## outward diffusive transport of F at the mixed Si–Ti termination of TiSi(210), axes b < c < a, 1.0 F atoms/nm², from its most stable site 2.15 to 4.3 Å deep to that up to 2.15 Å deep
BEEF-vdW on rescaled rev-vdW-DF2 geometries results
remark: not checked against measurements; the saddle leads to a state with a displaced host atom; not the effective barrier, as the route passes a lower minimum that would trap the atom
energy of the saddle point relative to the starting site (without zero-point energy): 0.62 eV

## H diffusion away from the bulk at the Si-terminated TaSi<sub>2</sub>(10-12) surface, 1.0 H atoms/nm², from the lowest-energy site at a depth of 2.15–4.3 Å to the lowest-energy site within 2.15 Å below the surface
BEEF-vdW on rescaled rev-vdW-DF2 geometries results
remark: not checked against measurements; not the effective barrier, as the route passes a lower minimum that would trap the atom
energy of the saddle point relative to the starting site (without zero-point energy): 0.37 eV

## outward hopping of atomic O at the Ru(10-10) facet, O overlayer of areal density 4.3 nm⁻² (3 atoms per cell), most weakly held atom rising from its optimal site 2.15 to 4.3 Å beneath the surface to its optimal site no more than 2.15 Å beneath it, remainder left adsorbed
rev-vdW-DF2 results
remark: not checked against measurements; not the effective barrier, as the route passes a lower minimum that would trap the atom
energy of the saddle point relative to the starting site (without zero-point energy): 1.43 eV

## outward Si migration at the Al-terminated (110) surface of TiAl in its γ phase, indices of the four-atom cell, 1.5 Si atoms/nm², from its most stable site 2.15 to 5 Å deep to that up to 2.15 Å deep
rev-vdW-DF2 results
remark: not checked against measurements; a whole plane shifted sideways, so it may depend on the slab's size; metastable, as a structure with a displaced host atom lies over 1 eV lower; the saddle leads to a state with a displaced host atom; not the effective barrier, as the route passes a lower minimum that would trap the atom
energy of the saddle point relative to the starting site (without zero-point energy): 0.09 eV

## inward diffusion of B at the ferromagnetic Ni(100) surface, 1.8 B atoms/nm², from its most stable site up to 2.15 Å deep to that 2.15 to 4.3 Å deep
BEEF-vdW on rescaled rev-vdW-DF2 geometries results
remark: not checked against measurements; a host atom moved far off its site; a whole plane shifted sideways, so it may depend on the slab's size; the saddle leads to a state with a displaced host atom; not the effective barrier, as the route passes a lower minimum that would trap the atom
energy of the saddle point relative to the starting site (without zero-point energy): 1.36 eV

## inward diffusion of H at the stepped Mo(321) surface, the most weakly bound atom of an adsorbed layer of 10.8 H atoms/nm² (6 per cell), with the others left on the surface, from its most stable site up to 2.15 Å deep to that 2.15 to 4.3 Å deep
RPBE on rescaled rev-vdW-DF2 geometries results
remark: not checked against measurements; not the effective barrier, as the route passes a lower minimum that would trap the atom
energy of the saddle point relative to the starting site (without zero-point energy): 0.47 eV

## outward diffusive transport of O at the mixed Al–Ir termination of IrAl(110), O overlayer of areal density 9.8 nm⁻² (5 atoms per cell), most weakly held atom rising from its optimal site 2.15 to 4.3 Å beneath the surface to its optimal site no more than 2.15 Å beneath it, remainder left adsorbed
r2SCAN+rVV10 on rescaled rev-vdW-DF2 geometries results
remark: not checked against measurements; a whole plane shifted sideways, so it may depend on the slab's size; metastable, as a structure with a displaced host atom lies lower; a lower minimum on the inner side makes the barrier from there higher; the saddle leads to a state with a displaced host atom; not the effective barrier, as the route passes a lower minimum that would trap the atom
energy of the saddle point relative to the starting site (without zero-point energy): 0.71 eV